formula; space group; case; method; result
B2 YZn; No. 221; uniaxial ε_[001] = +3%, ε⊥ = 0; r2SCAN; "in-plane ρλ product 12.44 10⁻¹⁶ Ω m²; (ρλ)_c 11.52 10⁻¹⁶ Ω m²; ΔE vs. the undeformed cell 5.754 meV per atom; uniaxial stress (+ tensile, − compressive) 2.704 GPa"
Os; No. 194; +0.8% (0001) biaxial strain; optB86b-vdW; "in-plane ρλ product 6.544 10⁻¹⁶ Ω m²; (ρλ)_c 4.368 10⁻¹⁶ Ω m²; ΔE vs. the undeformed cell 5.077 meV per atom; mean in-plane normal stress in the tension-positive convention 6.701 GPa"
TiWRuCu; No. 99; -; r2SCAN; "in-plane ρλ product 13.04 10⁻¹⁶ Ω m²; (ρλ)_c 46.64 10⁻¹⁶ Ω m²"
B1 NbC; -; -0.8% (001) biaxial strain; r2SCAN; "in-plane ρλ product 7.067 10⁻¹⁶ Ω m²; (ρλ)_c 7.181 10⁻¹⁶ Ω m²; ΔE vs. the undeformed cell 3.234 meV per atom; mean in-plane normal stress in the tension-positive convention -5.940 GPa"
AgAl3; No. 164; -; PBEsol; "in-plane ρλ product 7.617 10⁻¹⁶ Ω m²; (ρλ)_c 7.063 10⁻¹⁶ Ω m²"
WTa3; No. 123; -; PBEsol; "in-plane ρλ product 4.854 10⁻¹⁶ Ω m²; (ρλ)_c 5.790 10⁻¹⁶ Ω m²"
hcp Tc; P63/mmc; -; WC; "in-plane ρλ product 5.495 10⁻¹⁶ Ω m²; (ρλ)_c 3.801 10⁻¹⁶ Ω m²"
kotulskite (PdTe); P63/mmc; +1.5% biaxial strain in the (0001) plane; PBEsol; "in-plane ρλ product 11.48 10⁻¹⁶ Ω m²; (ρλ)_c 6.956 10⁻¹⁶ Ω m²; ΔE vs. the undeformed cell 5.385 meV per atom; mean in-plane normal stress in the tension-positive convention 2.654 GPa"
white tin (Sn); -; -0.8% (001) biaxial strain; r2SCAN; "in-plane ρλ product 8.297 10⁻¹⁶ Ω m²; (ρλ)_c 9.499 10⁻¹⁶ Ω m²"
TiCd; No. 129; -; r2SCAN; "in-plane ρλ product 14.12 10⁻¹⁶ Ω m²; (ρλ)_c 21.03 10⁻¹⁶ Ω m²"
TiNbC; No. 156; -; PBEsol; "in-plane ρλ product 8.120 10⁻¹⁶ Ω m²; (ρλ)_c 9.533 10⁻¹⁶ Ω m²"
Pt2Cu; P-3m1; on the lattice of Al2Cu; PBEsol; "in-plane ρλ product 5.152 10⁻¹⁶ Ω m²; (ρλ)_c 5.700 10⁻¹⁶ Ω m²"
Hf2CP; No. 166; -; PBEsol; "in-plane ρλ product 10.10 10⁻¹⁶ Ω m²; (ρλ)_c 27.97 10⁻¹⁶ Ω m²"
AuCuAl2; No. 156; -; r2SCAN; "in-plane ρλ product 11.31 10⁻¹⁶ Ω m²; (ρλ)_c 12.28 10⁻¹⁶ Ω m²; Voigt-Reuss-Hill Poisson ratio ν_VRH 0.389; polycrystalline P-wave velocity 4.279 km s⁻¹; polycrystalline shear wave velocity 1.822 km s⁻¹; elastic Debye temperature θD 247.4 K"
Ru2AlSi; No. 123; periodic 1/1 multilayer; optB86b-vdW; "in-plane ρλ product 8.912 10⁻¹⁶ Ω m²; (ρλ)_c 9.913 10⁻¹⁶ Ω m²; Voigt-Reuss-Hill Poisson ratio ν_VRH 0.282; polycrystalline P-wave velocity 6.963 km s⁻¹; polycrystalline shear wave velocity 3.834 km s⁻¹; elastic Debye temperature θD 542.6 K"
NbWC; No. 129; -; PBEsol; "in-plane ρλ product 8.714 10⁻¹⁶ Ω m²; (ρλ)_c 7.665 10⁻¹⁶ Ω m²; Voigt-Reuss-Hill Poisson ratio ν_VRH 0.273; polycrystalline P-wave velocity 6.384 km s⁻¹; polycrystalline shear wave velocity 3.567 km s⁻¹; elastic Debye temperature θD 504.4 K"